Relaxed structures from a DFT study of the gas-phase ligand exchange WOCl4 + In(CH3)3 → WO(CH3)Cl3 + In(CH3)2Cl

They can include metastable forms and fragments. Learned potentials proposed many of the starting structures.

The products' complex (3 C, 4 Cl, 9 H, 1 In, 1 O and 1 W atoms, singlet), relaxed in ωB97X-D3(BJ):
19
pbc="F F F"
W -1.233 1.988 -0.093
Cl 1.306 1.276 0.199
Cl -0.672 2.002 -2.325
Cl -0.454 3.989 0.575
Cl -1.592 -0.425 -0.63
O -2.86 2.347 -0.165
In 0.914 -1.097 -0.546
C 1.479 -1.157 -2.584
H 2.564 -1.003 -2.68
H 1.217 -2.123 -3.039
H 0.957 -0.352 -3.118
C -1.37 1.056 1.824
H -2.345 0.569 1.948
H -0.56 0.354 2.044
H -1.307 1.916 2.516
C 0.982 -2.194 1.271
H 1.225 -3.253 1.1
H 1.744 -1.76 1.935
H 0.004 -2.133 1.769

An intermediate (3 C, 4 Cl, 9 H, 1 In, 1 O and 1 W atoms, singlet), relaxed in ωB97X-D3(BJ):
19
pbc="F F F"
W -1.417 0.88 1.697
Cl 0.452 -0.664 2.15
Cl -3.139 2.314 1.272
Cl 0.148 2.534 1.583
Cl -2.619 -0.953 1.068
O -1.654 0.82 3.351
In 0.829 -0.606 -0.366
C 2.608 0.549 -0.554
H 2.743 0.888 -1.593
H 2.545 1.432 0.097
H 3.492 -0.04 -0.267
C 0.162 -2.528 -0.995
H 0.907 -3.302 -0.756
H -0.012 -2.542 -2.082
H -0.78 -2.776 -0.486
C -0.914 0.84 -0.773
H -1.776 1.491 -0.556
H -0.231 1.532 -1.293
H -1.344 0.129 -1.498

An intermediate (3 C, 4 Cl, 9 H, 1 In, 1 O and 1 W atoms, singlet), relaxed in ωB97X-D3(BJ):
19
pbc="F F F"
W -0.007 -0.63 2.308
Cl 1.773 -1.867 2.979
Cl -1.772 0.694 1.305
Cl 1.13 1.346 2.466
Cl -1.105 -2.426 1.42
O -0.786 -0.578 3.779
In -0.352 0.444 -0.856
C -1.602 -0.845 -2.011
H -1.119 -1.102 -2.966
H -1.799 -1.774 -1.458
H -2.563 -0.358 -2.234
C 0.343 2.445 -1.107
H -0.488 3.119 -1.366
H 1.091 2.499 -1.912
H 0.807 2.802 -0.176
C 1.325 -0.798 0.049
H 1.283 -1.887 0.18
H 1.663 -0.701 -1.004
H 2.178 -0.383 0.603
